r2SCAN meta-GGA predicts that a Nb(001) slab in Cccm (thickness t = 14.4 Å) has a specific surface energy of 2.03 J m-2. Experiment gives Nb (Im-3m) a mean surface energy of 2.1 J/m² (high temperature, near melting point).
BEEF-vdW predicts that a Ni4Co2Zr(101) slab in I4/mmm (thickness t = 3.7 Å) (remark: doubtful: it includes the strain energy of another functional's geometry) has a specific surface energy of 2.20 J m-2.
SevenNet-0 (machine-learned potential) gives a RuPrSi2(010) slab in P2_1/m (thickness t = 4.1 Å) a specific surface energy of 1.17 J m-2.
MEAM (force field) gives a Fe5Mn2(010) slab in P-1 (thickness t = 10.6 Å) a specific surface energy of 2.21 J m-2.
r²SCAN+SOC predicts that a PdMg5(101) slab in P4/mmm (thickness t = 12.4 Å) (remark: doubtful: it includes the strain energy of another functional's geometry) has a specific surface energy of 0.93 J m-2.
vdW-DF3-opt2 predicts that an Au4Pt5(100) slab in I4/mmm (thickness t = 8.5 Å) (remark: doubtful: it includes the strain energy of another functional's geometry) has a specific surface energy of 1.96 J m-2.
r2SCAN meta-GGA predicts that an AgCo2(10-10) slab in P-3m1 (thickness t = 9.1 Å) has a specific surface energy of 1.11 J m-2.
HSE06 hybrid DFT gives an AgCa2(100) slab in I4/mmm (thickness t = 3.7 Å) (remark: doubtful: it includes the strain energy of another functional's geometry) a specific surface energy of 0.68 J m-2.